Calculated properties

crystal & space group & theory & density [g/cm3] & total density of states (TDOS) at E$_{F}$ [per eV per atom] \\
\hline
ZrS$_{5}$ & Cmcm, #63 & rev-vdW-DF2 & 3.14 & 0.00 \\